Simulation summary

crystal	space group	case	theory	remark	result	measured
beta-CoAl	-	-	EAM (force field)	-	shear modulus (Hill average) 30.33 GPa; Young's modulus (Hill average) 84.50 GPa; elastic constant C11 140.6 GPa; elastic constant C12 126.8 GPa; elastic constant C44 71.42 GPa	Young's modulus = 294 GPa (B2)
Cu	-	neutral V_{Cu} defect, 27-atom cell, from the pure elements	PBE+D3	doubtful: it includes the strain energy of another functional's geometry	formation energy 1.30 eV	Cu (fcc, Fm-3m): vacancy formation energy = 1.31 eV (positron annihilation)
NbWS₃Te	P3m1	As_{S} defect (site 1 of 3), 1 in 12	PBE+D3(BJ)	doubtful	density of states within about 0.4 eV of the Fermi level 0.498 states/eV per atom	-
YCu intermetallic	-	thin (110)-oriented layer, about 7 Å thick, with Zn for the outermost Y	DFT-LDA	-	work function 4.46 eV	-
LiAlS2	P3m1	-	PBEsol+D3	-	calculated band gap 1.49 eV	-
Ni₂Au intermetallic	C2/m	(100) face, 6.5 Å film	GGA-PBE	-	work function 5.10 eV	-
InGaAlAs₃ (indium gallium aluminum arsenide)	P3m1	(112̄0) face, 8.3 Å film	GGA-PBE	-	mean distance to the nearest neighbour 2.499 Å; distance between the film's outermost nuclei 7.176 Å; shortest distance between two atoms 2.454 Å	-
Ag₃Sb (silver antimonide)	Pmmn	(100) face, 9.6 Å film	GGA-PBE	-	work function 4.34 eV	-
HfZr₂CN₂	P3̄m1	neutral Hf_{Zr} defect, 24-atom cell	r²SCAN	-	density of states within about 0.4 eV of the Fermi level 0.275 states/eV per atom	-
Si₅C(100) surface	I4̄m2	3.6 Å film, hydrogen-capped	GGA-PBEsol	-	electron affinity 3.48 eV	-
TiN (titanium nitride)	-	-	PBE+rVV10L	doubtful: the k-mesh, or the interpolation on it, may be too coarse	density of states within about 0.4 eV of the Fermi level 0.416 states/eV per atom	-
Co₆Pd intermetallic	C2/m	(100) face, 11.7 Å film	GGA-PBEsol	-	mean distance to the nearest neighbour 2.375 Å; distance between the film's outermost nuclei 11.05 Å; shortest distance between two atoms 2.263 Å	-
ScGe₂SbSe₅	P3m1	-	rev-vdW-DF2	doubtful	electron effective mass 0.58 m_e	-
Rb₂MnS₂ (rubidium manganese sulfide)	Ibam	Au_{Mn} defect, 1 in 6	PET-OMat-S+D3(BJ) (machine-learned potential)	not the ground state	substitution energy 0.89 eV	-
ordered Ga₀.₂Al₀.₈As₀.₈Sb₀.₂	Cm	Te_{As} defect (site 4 of 4), 1 in 12	PET-OMat-S (machine-learned potential)	-	substitution energy 0.54 eV	-
GaAlO₃ (gallium aluminum oxide)	R3̄	(0001) face, 8.9 Å film	GGA-PBE	-	ionization potential 6.54 eV	-
Fe6PtGe	P4/mmm	-	GGA-PBE	-	volume 12.5 Å³/atom	-
Ca₂MgPtPd intermetallic	Imm2	-	SevenNet-l3i5 (machine-learned potential)	-	lowest optical phonon at the zone centre (negative if imaginary) 72.97 cm⁻¹	-
TiWGe₂Si₂(110) surface	F222	6.2 Å film	r²SCAN	-	density of states within about 0.2 eV of the Fermi level 0.527 states/eV per atom	-
Sc5InN6	P-3m1	neutral In-on-Sc antisite (site 3 of 3), 36-atom cell, from the pure elements	SevenNet-0 (machine-learned potential)	-	formation energy 4.18 eV	-
ordered InP₀.₅As₀.₅(112̄0) surface	R3m	4.2 Å film	DFT-LDA	-	calculated band gap 1.65 eV	-
ordered Ga₀.₅Al₀.₂₅In₀.₂₅As₀.₂₅Sb₀.₇₅	Cm	-	GGA-PBEsol	-	formation energy -0.13 eV/atom	-
Hf₂TiC₃ (hafnium titanium carbide)	P3̄m1	-	r²SCAN	-	lattice constant a 3.216 Å; lattice constant c 7.843 Å	-
ordered In₀.₅Ga₀.₅S	R3m	2D sheet, 2 layers	PBE+D3(BJ)	doubtful	ionization potential 5.77 eV	-